Calculated properties

Crystal  Symmetry  Case  Method  Remark  Result
Al(CH3CH(CH2)CH3)I2 adsorbed on Al-terminated Al3Ta(110)  -  -  rev-vdW-DF2  -  minimum adsorbate–surface Al–Ta distance 2.79 Å; shortest Al(adsorbate)–Al(surface) bond length 2.99 Å; minimum adsorbate–surface I–Al distance 2.75 Å; Al–C bond distance in the adsorbate 2.00 Å; max. C-C bond length (adsorbate) 1.54 Å; length of the longest Al-I bond within the adsorbed species 2.87 Å
α-cristobalite SiO2(101) with 4.9 single silanols per nm²  -  etch step (*O)2SiF2 + CF2(g) → (*O)SiF2-CF2-*O (CF2 inserting into the Si-O back bond; once the site has reacted with 1 HF), 1.63 nm² cell  transition-state theory on rev-vdW-DF2//r²SCAN+rVV10  r2SCAN+rVV10 missed its lab check on barriers  log10 of the rate per empty site in s⁻¹ for gas-phase reactant at 1 Torr crossing the barrier at 25 °C -4.3; log10 of the rate per empty site in s⁻¹ for gas-phase reactant at 1 Torr crossing the barrier at 250 °C -2.1; log10 of the rate per empty site in s⁻¹ for gas-phase reactant at 1 Torr crossing the barrier at 600 °C -0.8; log10 of the surface reaction rate constant in s⁻¹ at 25 °C, from the adsorbed state 0.8; log10 of the surface reaction rate constant in s⁻¹ at 250 °C, from the adsorbed state 5.2; log10 of the surface reaction rate constant in s⁻¹ at 600 °C, from the adsorbed state 7.5
CH₃CH(CH₃)OH(ads) → CH₃C(CH₃)OH(ads) + H(ads) on the W(110) surface  -  -  harmonic transition-state theory on rev-vdW-DF2  this method missed its lab check on barriers  log10 k_fwd (s⁻¹) at 200 °C 4.7; log10 k_fwd (s⁻¹) at 300 °C 6.0; log10 k_fwd (s⁻¹) at 400 °C 7.0; log10 of the reverse rate constant in s⁻¹ at 300 °C, per site at unit coverages 3.1; log10 of the reaction probability per gas-surface collision at 300 °C -1.8
Ru grown pseudomorphically on Mo(100)  -  -  r²SCAN+rVV10  -  biaxial strain ε vs. bcc (100) at equal volume per atom (tensile > 0) 5.1 %
a-InGaZnO (In:Ga:Zn = 1:3:6)  -  O atom (bonded to 2 Ga and 2 Zn; 2.60 Å from the defect) at an O vacancy holding two H (charge +2; as one H on metal and a hydroxyl; the missing O was bonded to 1 Ga and 3 Zn; nearest metals Ga at 1.7 Å, Zn at 2.0 Å, Zn at 2.1 Å, Zn at 2.4 Å and Ga at 3.3 Å)  r2SCAN  such values missed their lab check; a learned potential made the glass; includes a lasting rearrangement of the glass; the sign means little, as η is near 1  oxygen-17 quadrupolar coupling C_Q -2.90 MHz; η_Q 0.95
ZrO₂ (polar orthorhombic, No. 29) doped with Sc on 12.5% of cation sites and F on 6.25% of anion sites  -  mechanically free, single SQS configuration Zr₂₈Sc₄O₆₀F₄, uniform polarization flip, spacer layers turn polar and polar layers turn into spacers  r2SCAN  not checked against measurements  switching barrier E_b 74.0 meV per formula unit; end-point energy difference of the switching path (final minus initial) at fixed dopant arrangement 56.4 meV per formula unit; half the switched polarization along c 47.7 μC/cm²
CoSi₂  Fm-3m, No. 225  neutral vacancy on the cobalt sublattice (VCo), element-rich limits at μ_i = μ_i(pure element) or where a vacancy formation energy reaches zero, other compounds neglected  PBEsol on r²SCAN geometries  not checked against measurements  formation energy in the Co-rich limit 2.29 eV; formation energy in the Si-rich limit 0.55 eV
antipolar Pbca Hf₀.₅Zr₀.₅O₂ co-doped with 12.5% Gd and 6.25% Ge on the cation sublattice and charge-compensated by 3.12% vacancies on the O sublattice  -  σ = 0, single SQS configuration, Hf₁₃Zr₁₃Gd₄Ge₂O₆₂  LDA  not checked against measurements  smallest pseudocubic lattice constant 5.008 Å; pseudocubic lattice parameter b_pc, with a_pc ≤ b_pc ≤ c_pc 5.068 Å; pseudocubic long-axis length 5.198 Å